AgAl (space group P-3m1, #164); GGA-PBEsol; (ρλ)_c 13.28 10⁻¹⁶ Ω m²
ZrP2 (space group P6/mmm, #191); GGA-PBE; (ρλ)_c 9.720 10⁻¹⁶ Ω m²
VWN (space group P4/nmm, #129), lattice parameters set to ZrWN values; GGA-PBEsol; (ρλ)_c 673.1 10⁻¹⁶ Ω m²
Hf2NbC2N (space group P3m1); GGA-PBE; (ρλ)_c 21.77 10⁻¹⁶ Ω m²
CaCu2Ge2 (space group I4/mmm, #139); GGA-PBEsol; (ρλ)_c 9.337 10⁻¹⁶ Ω m²
LuNi2B2C (space group I4/mmm, #139); GGA-PBE; (ρλ)_c 9.798 10⁻¹⁶ Ω m²
LuNi2Ga2C (space group I4/mmm, #139); GGA-PBE; (ρλ)_c 11.62 10⁻¹⁶ Ω m²
IrRh2Al (space group P4/mmm, #123), lattice parameters set to IrCo2Al values; GGA-PBEsol; (ρλ)_c 5.600 10⁻¹⁶ Ω m²